Ga diffusing by the vacancy mechanism in tetragonal MoSi₂ in I4/mmm (Si-site species + V_Si pair, chemical-potential range cut off by elemental precipitation or spontaneous vacancies, stability against other compounds not imposed) was studied in r²SCAN (remark: this method missed its lab check; may not be converged with the cell's size; diffusion in real samples may be far faster), where its E_a for diffusion, equilibrium c_v, Mo-rich equals 2.49 eV and its E_a for diffusion, equilibrium c_v, Si-rich equals 3.20 eV.
Re5/Ti(0001) (most stable cluster geometry obtained, surface reaction not included) was studied in RPBE (remark: the same calculation in r2SCAN+rVV10 missed its lab check; the slab's magnetism may be an artefact), where its energy per atom to break the cluster up completely into isolated adatoms on the surface equals 0.36 eV, its E_(N−1) + E_1 − E_N (adsorbed clusters and isolated adatom) equals 0.59 eV, its excess energy per atom relative to the bulk metal equals 0.79 eV, its binding energy per atom relative to free atoms (positive = bound) equals 6.26 eV and its energy cost of dividing into two surface-bound clusters with 3 and 2 atoms equals 1.06 eV.
A Zr atom (bonded to 6 O at 2.03 to 2.31 Å and 1 F at 2.14 Å; bonded to the added F; 3.3 Å into the monoclinic ZrO2(010) from the electrode's outer plane) at F on O's site (2.0 Å into the monoclinic ZrO2(010) from the electrode's outer plane) in a stack of TiN(001)/monoclinic ZrO₂(010)/TiN(001) capacitor with excess oxygen (5.5 atoms/nm²) was studied in LAK ΔSCF on r²SCAN geometries (remark: atoms' shifts narrowly missed their lab check; one small model of the interface; without the defect, a final state screened by an electron from the metal, up to 1 eV under the poorly screened one; a final state screened by an electron from the metal, up to 1 eV under the poorly screened one), where its Zr 3d binding energy shift with respect to the same atom without the defect equals 0.14 eV.
Within HSE06 on r²SCAN geometries, H_i at the Ga core of the Lomer edge dislocation in cubic GaAs in F4̄3m (Burgers vector 1/2⟨110⟩, line along ⟨110⟩, glide plane (001), core structure: 5/7 ring, one defect per 16.0 Å of line) (remark: not checked against measurements; the crystal between the cell's cores is strongly sheared) is found to have a ground-state charge of the core-segregated defect, Fermi level 47% of the gap above the valence band edge of 1 e, a lowest-formation-energy charge state in the bulk crystal, E_F − E_V = 47% of E_g of 1 e and an ε(+1/-1) − E_VBM in the bulk of 0.92 eV.
the dissociation of adsorbed RhCl(PF₃)₂ into adsorbed Rh(PF₃)₂ and Cl on Zn-precovered Rh(111) (15.9 Zn atoms per nm²) (lateral cell area: 1.57 nm²) was studied in RPBE//rev-vdW-DF2 (remark: it may split as it lands), where its E_a from the adsorbed reactant equals 0.06 eV.
Al on Zn's site next to Na on Zn's site in wurtzite ZnO in P63mc (charge 0, C1 symmetry, local vibrational mode: the 3rd highest of 7) was studied in r²SCAN (remark: its lab check passed, but had no case like this), where its wave number within the harmonic approximation equals 680 1/cm.
Within rev-vdW-DF2, the dissociation of adsorbed MoO₂Br₂ into adsorbed MoO₂Br and Br on Zn-precovered Mo(110) (14.3 Zn atoms per nm²) (lateral cell area: 1.12 nm²) (remark: this method missed its lab check on clean surfaces' barriers) is found to have an E_a from the adsorbed reactant of 0.02 eV, a transition-state level on the energy profile, with the gas-phase reactant as zero of -1.30 eV and a ΔE_a,app (covered − clean), with gas-phase reference states of 3.88 eV.
Within r²SCAN ΔSCF on r²SCAN+rVV10 geometries, an In atom (bonded to 3 Cl, and to 3 Cu of the surface) of intact adsorbed InCl3 on bare Cu(111) surface (adsorbate coverage of 1.14 per nm²) (remark: its lab check passed, but had no case like this; its calibration, in a metal, may not carry over; at best metastable, as a reacted form is lower) is found to have a BE(In 3d5/2) relative to the Fermi edge with single-line experimental calibration of 444.35 eV.